Calculated properties

Task: estimate the DFT (r2SCAN) result for the V_N–O complex in titanium aluminum nitride (Ti₂AlN) [P6₃/mmc] (nearest neighbors of O: 6 Ti) (remark: rough, from a coarse k-mesh).
Answer: relaxation volume -1.0 Å³

Q: What does hybrid DFT (HSE06) give for the hydrogen interstitial complexed with substitutional tin on the zinc site in zinc oxide (most favourable atomic arrangement for each defect charge) (remark: not checked against measurements)?
A: The relaxation volume (charge +1, Fermi level at the valence band top) is 14.6 Å³, the relaxation volume (charge +1, Fermi level at the conduction band bottom) is 17.2 Å³, the slope of the formation energy with tensile biaxial strain in the (001) plane (charge +1, Fermi level at the valence band top) is -178 meV/%, the slope of the formation energy with tensile strain under uniaxial stress along [100] (charge +1, Fermi level at the valence band top, minimum over orientations) is -65 meV/% and the slope of the formation energy with tensile strain under uniaxial stress along [100] (charge +1, Fermi level at the valence band top, maximum over orientations) is -19 meV/%.

Q: What does DFT (r2SCAN) give for substitutional tin complexed with substitutional sulfur in germanium (most favourable atomic arrangement for each defect charge)?
A: The relaxation volume (charge 0) is 13.4 Å³, the slope of the formation energy with tensile biaxial strain in the (001) plane (charge 0, minimum over orientations) is -92 meV/%, the slope of the formation energy with tensile biaxial strain in the (001) plane (charge 0, maximum over orientations) is -51 meV/%, the slope of the formation energy with tensile strain under uniaxial stress along [110] (charge 0, minimum over orientations) is -93 meV/% and the slope of the formation energy with tensile strain under uniaxial stress along [110] (charge 0, maximum over orientations) is 3 meV/%.

Q: What does DFT (r2SCAN) give for the V_Si–B complex in palladium silicide [P6̄2m] (lowest in energy of the symmetry-distinct Si sites, B–Pd coordination number 9) (remark: rough, from a coarse k-mesh)?
A: The relaxation volume is -7.4 Å³.

Task: estimate the DFT-PBEsol result for the silver interstitial in cassiterite (tin dioxide) (lowest-energy state along the hop path) (remark: not checked against measurements).
Answer: relaxation volume (charge +1, Fermi level at the valence band top) 13.0 Å³ and relaxation volume (charge +1, Fermi level at the conduction band bottom) 21.6 Å³

Task: estimate the RPBE result for Ti on Zr's site in rock-salt ZrN [Fm-3m] (remark: not checked against measurements).
Answer: relaxation volume -4.3 Å³, slope of the formation energy with tensile biaxial strain in the (001) plane 100 meV/% and slope of the formation energy with tensile strain under uniaxial stress along [100] 41 meV/%

Task: estimate the HSEsol result for F on O's site next to Lu on Hf's site in monoclinic HfO2 [P21/c] (in its lowest form at each charge) (remark: not checked against measurements).
Answer: relaxation volume (charge +1, Fermi level at the valence band top) 3.2 Å³ and relaxation volume (charge +1, Fermi level at the conduction band bottom) 5.1 Å³

Task: estimate the DFT (r2SCAN) result for the sulfur interstitial in dimolybdenum carbide [Pbcn] (other low-energy geometry: S_C with the ejected host C off-lattice, S–Mo coordination number 6, S offset 0.06 Å from the nearest ideal C site) (remark: rough, from a coarse k-mesh).
Answer: relaxation volume 15.3 Å³